Computed values

PBEsol predicts that Zn$_3$CdTa$_2$N$_6$ (C2, no. 5) has a mean Cd–neighbor distance (6 nearest neighbors) of 2.539 Å and a mean Zn–neighbor distance (6 nearest neighbors) of 2.350 Å.
r2SCAN gives Cd$_5$Pb$_3$S$_2$Se$_2$Te$_4$ (Fmmm, no. 69) a mean Cd–neighbor distance (6 nearest neighbors) of 3.002 Å.
r2SCAN gives Sn$_2$Cd$_2$PbSeTe$_4$ (Cmmm, no. 65) a mean Cd–neighbor distance (6 nearest neighbors) of 3.101 Å.